Formula	Case	Method	Remark	Average interatomic distance in the bonds that stretch [angstrom]	Cartesian spring constant between the bonded atoms along the internuclear axis [eV/Å²]	Hydrogen-to-oxygen distance in the hydrogen bond [angstrom]
Q³ α-cristobalite SiO2(101) surface (4.9 SiOH nm⁻²)	band of the O-H stretch of hydrogen-bonded OH bonded to Si (one mode per cell) at the reacting site after the step Hf-O-H* + SiMe3(NMe2) → Hf-O-SiMe3* + HNMe2 (earlier: HfCl4 binds at O-H and loses Cl as HCl, then H2O replaces the grafted group's Cl with OH, releasing HCl (three times)), cell area 1.6 nm²	r2SCAN+rVV10	the product may have lower forms	0.979	41.2	1.83